Calculated properties

* Ca4PtAu, (101) film, about 12 Å thick ({111} on the underlying cubic axes): HLE17 work function 2.8 eV
* Sc4InC2S (P-6m2), (11-20) surface, 6.7 Å film: HSE06 work function 3.1 eV
* CeO (Fm-3m), (001) surface, 7.4 Å film: HSE06 work function 2.1 eV
* Zr2AuAg(100) slab (I4/mmm), 10.6 Å thick layer: HISS work function 3.7 eV
* Mg2PdSn2(001) slab (I41/amd), 9.8 Å thick layer: vdW-DF2 work function 3.7 eV
* MoCo2Ni(100) slab (I-4m2), 5.3 Å thick layer: PBEsol work function 4.8 eV
* TaW2SnS8, selenium-on-sulfur substitution (next to 3 W) in a sheet, sublattice concentration 1/32: WC work function 5.8 eV
* Pd3Ag2Sn(001) slab (P2/m), 20.8 Å thick layer: r2SCAN work function 4.7 eV
* TaNbMoP3(010) slab (Amm2), 9.8 Å thick layer: HSE06 (remark: doubtful: the cells may differ in a second way, such as a distortion that only some of them made, so their differences needn't come from the stated change) work function 4.3 eV
* HfNb2N (P4/nmm), (101) surface, 9.3 Å film: HLE17 work function 4.1 eV
* Y6PSe3S2 (C2/m), (010) surface, 17.7 Å film: r2SCAN work function 2.5 eV
* Pd2TeSe6 (P-31m), (0001) surface, 9.7 Å film: HISS (remark: doubtful) work function 5.2 eV
* Rh2Au3Zn4 (P-3m1), (10-10) surface, 11.1 Å film: PBEsol work function 4.8 eV
* Ta4W3Mo4(100) slab (C2/m), 14.3 Å thick layer: PBEsol work function 3.9 eV
* AgInBi (F-43m), (110) surface, 4.8 Å film: HSE06 (remark: doubtful) work function 4.2 eV
* TeSe2, chlorine-on-selenium substitution in a sheet, sublattice concentration 1/24: LDA (remark: doubtful) work function 4.9 eV